Calculated properties

r2SCAN+rVV10 predicts that the ligand transfer F* + Zn(C2H5)2 → C2H5* + ZnF(C2H5), which hands C2H5 to a top Zn atom (originally bonded to 4 F and 1 O) on fluorinated (10-10) facet of wurtzite-phase ZnO carrying 11.9 F per square nanometre (in-plane supercell area: 1.34 nm2) (remark: other bonds change too; the surface is metastable, as it has a lower form) has a length of the new C-Zn bond in the product of 2.16 Å.